At the PBEsol level, ordered Sn0.5Si0.5O2 in P4122 (remark: doubtful) shows a directional harmonic mean hole mass ⟨1/mh*⟩⁻¹ of 2.965 m_0.